Computed values

LAK predicts that a neutral Ru-on-Pt antisite (next to 8 Al and 2 Cu) in RuPt2CuAl8 (space group P422) (24-atom cell) has a DOS within ~0.4 eV of E<sub>F</sub> of 0.378 states/eV per atom. PBEsol gives lead on the titanium site (8-fold site) in Ti-Sn compound Ti<sub>5</sub>Sn<sub>3</sub> (space group P6<sub>3</sub>/mcm, hexagonal) (1 out of 20) a DOS within ~0.4 eV of E<sub>F</sub> of 0.959 states/eV per atom.